DFT results

bare cubic TaN(100), distorted, Si atom (in SiH; bonded to H, and to N and 2 Ta of the surface) of reacted SiH3 (split into SiH (on N and Ta) and 2 × H (on Ta)), coverage 0.65 per nm² / PBEsol ΔSCF on r2SCAN+rVV10 geometries (remark: not checked against measurements; the thin slab distorts; the surface is metastable, as it has a lower form; the slab is probably too thin, so it may be 0.4 eV off; other products may be lower) / XPS chemical shift of Si 2p3/2 vs. Si bonded to 4 H in SiH4(g) (adsorbate-free surface work function added) -3.90 eV
surface reaction between WF6* and Si(CH3)3* giving WF5* and SiF(CH3)3* on tungsten (110) / RPBE//rev-vdW-DF2 (remark: this method puts whole depositions too far uphill; an adsorbed state has a lower form, perhaps behind a barrier) / ΔE_r (each adsorbed species calculated separately) -1.55 eV
reaction SiCl4* → SiCl3* + Cl* on Ni-terminated δ-Ni2Si(100) (axes b < a < c) precovered with 15.3 Si per nm², slab area 1.05 × 10⁻¹⁴ cm² per cell / RPBE//rev-vdW-DF2 (remark: the reactant is unbound in this method, so this means little) / activation barrier relative to the adsorbed reactant 0.91 eV
GaF3(01-12) at its fivefold site, reaction Ga* + 3 F* + 2 SiBr4(g) → Ga vacancy + GaFBr2(g) + 2 SiFBr3(g) at a top Ga atom (originally bonded to 5 F), periodic surface cell, 2.01 nm² in area / ωB97M-V//r2SCAN+rVV10 (remark: r2SCAN+rVV10 missed its lab check on which materials etch) / overall reaction energy, normalised to the number of atoms removed 2.38 eV
Hf [P63/mmc], in shear on (10-10) along [-12-10], other stresses relaxed / r2SCAN / ΔV/V_0 at shear strain γ = 12.2% 0.1 % / ΔV/V_0 at shear strain γ = 14% 0.1 %
fluorinated α-Al2O3(0001), with 15.3 bridging F per nm², then modified (O replaced by 2 F: 0.7 per nm²), recoil ejection of AlF from the surface, Al at z_top − 3.50 Å (z_top = highest atom), AlF kicked as one unit along the outward normal with its shared ligands, bonded to the surface via 2 Al-O, 3 Al-F and 1 F-Al, A = 1.37 nm², T = 0 K, 13.75 eV recoil, single trajectory, fragment = kicked atoms + ligands that went with them − any that came off / r2SCAN molecular dynamics (remark: may be off, as the trajectory didn't conserve energy well) / normal-component kinetic energy of the leaving fragment at 7.26 fs 11.01 eV / normal-component kinetic energy of the leaving fragment at 15.51 fs 7.12 eV / normal-component kinetic energy of the leaving fragment at 25.51 fs 5.00 eV / normal-component kinetic energy of the leaving fragment at 38.58 fs 3.29 eV / normal-component kinetic energy of the leaving fragment at 52.34 fs 2.32 eV / normal-component kinetic energy of the leaving fragment at 67.35 fs 3.14 eV
reaction Ni(iPr-amd)2* → Ni(iPr-amd)* + iPr-amd* on Al-terminated Ni2Al3(10-11), iPr-amd: N,N'-diisopropylacetamidinate / harmonic transition-state theory on rev-vdW-DF2 (remark: this method missed its lab check on barriers) / base-10 logarithm of the forward reaction rate constant in s⁻¹ at 200 °C 7.5 / base-10 logarithm of the forward reaction rate constant in s⁻¹ at 300 °C 8.5 / base-10 logarithm of the forward reaction rate constant in s⁻¹ at 400 °C 9.3 / log10 k_b (s⁻¹ per site, unit coverages) at 300 °C -4.5 / log10 of the reactive sticking probability at 300 °C 0.0
Mn at the (20-21)[1-210] symmetric tilt grain boundary in hcp Ru, substituting for Ru, 1.39 solute atoms per nm² / PBEsol / magnetic moment of the Mn solute 2.87 μB
zinc-blende CdTe [F-43m], interstitial Ti / HSE06 (remark: a lower state may be missing; a charge may not be stable; a further charge may be stable; this method missed its lab check) / highest thermodynamically stable charge state 3 e
AlH(CH3)2I* → AlH(CH3)2* + I* step on a θ-CuAl2(101) slab with mixed Al/Cu termination / harmonic transition-state theory on optB88-vdW//rev-vdW-DF2 (remark: the same calculation in rev-vdW-DF2 missed its lab check on barriers; the barrier may be far too high, as the path may not begin at the reactant's lowest pose) / log10 k_b (s⁻¹ per site, unit coverages) at 300 °C 9.1
S-for-Si substitution at the B20 CoSi(001)‖bcc-Ta(110) coincidence interface, solute coverage 1 atom per 1.15 nm², 6:15 coincidence cell, 1° rotation, Ta strained 2.7% and -3.2% / r2SCAN (remark: not checked against measurements; an idealized interface, with no sites tried inside the Ta; r2SCAN probably overstates its magnetism; the host has moments that may be an artifact; the interface was relaxed in a higher electronic state) / impurity segregation energy at the most favourable site with respect to a substitutional lattice site in bulk CoSi (negative = exothermic) -1.80 eV
acid hydrolysis of the Zr–O bond in the ZrO2 cluster model Zr(OH)3-OZr(OH)3 by aqueous H3O⁺, microsolvated by 4 additional H2O, c(etchant) = 1 mol/L, bond hydrolysis / ωB97M-V/SMD//B3LYP-D4 (remark: this method missed its lab check; the metal has fewer neighbors than in many solids, so may react far more easily than its film; the metal may hold too few waters; ωB97M-V's barriers on metals are below measured ones; forms with a further bridge, which can be much lower, were left out) / gas-phase electronic contribution to ΔG‡ at 25 °C 98.2 kJ/mol / continuum solvation contribution to the Gibbs energy of activation at 25 °C -41.2 kJ/mol / zero-point vibrational energy (ZPVE) contribution to the Gibbs energy of activation at 25 °C -3.3 kJ/mol / thermal enthalpy term in the activation free energy at 25 °C -2.2 kJ/mol / contribution of the entropy of activation to ΔG‡ at 25 °C (−TΔS‡) 3.7 kJ/mol